First-principles data

V4GeC2 (Cmcm) / DFT (r2SCAN) / minimum vanadium–carbon bond distance d_min: 2.01 Å / minimum vanadium–germanium bond distance d_min: 2.45 Å
F12Fe3K4 (#12) / r2SCAN+U / mean-field transition temperature T_MF: 190 K / Weiss constant θ: -179 K